Computed values

GaAl2P3 (Cc) was studied in r2SCAN+rVV10, where its cell volume per atom equals 20 Å^3/atom.

Within DFT-r2SCAN, Rh5B2 (C2/c) is found to have a cell volume per atom of 12 Å^3/atom.